Simulation summary

Calculations on a sheet of SnGeSe2 (+4% biaxial strain in its plane) with rev-vdW-DF2 yield a CBM effective mass of 0.26 mₑ. With r2SCAN, we obtain for PbAl2TiO6 (I-42m) (remark: doubtful) a CBM effective mass of 1.53 mₑ. With PBEsol, we obtain for Mg3CdZn4O8 (Pm, no. 6) (+4.5% [001]/[010] shear strain) (remark: doubtful: the differences between the cells may be largely numerical noise or rounding) a CBM effective mass of 0.21 mₑ. Calculations on SrPbCd4O6 (Cmmm, no. 65) with r²SCAN+rVV10 yield a CBM effective mass of 0.26 mₑ. With r2SCAN, we obtain for In2AlAs3 (I-4m2, no. 119) a CBM effective mass of 0.06 mₑ. Calculations on Ge2SSe (P21/m) with PBE yield a CBM effective mass of 0.25 mₑ. Calculations on GeSi2 (P-3m1) (+2.4% uniaxial strain along [1-100]) with PBEsol yield a CBM effective mass of 0.28 mₑ. With LAK, we obtain for SrPbF4 (P4/nmm) a CBM effective mass of 0.64 mₑ. With PBE, we obtain for Cu2InScO4 (P2/m, no. 10) a CBM effective mass of 0.64 mₑ. Calculations on ZnGeO2 (P4/nmm, no. 129) with LDA yield a CBM effective mass of 0.50 mₑ. With rVV10, we obtain for LaYO3 (P-3m1) (+3% biaxial strain in the (0001) plane) a CBM effective mass of 1.02 mₑ. With PBEsol+D3(BJ), we obtain for Mg4SnZnO6 (P2/m, no. 10) (at 4 GPa) a CBM effective mass of 0.52 mₑ.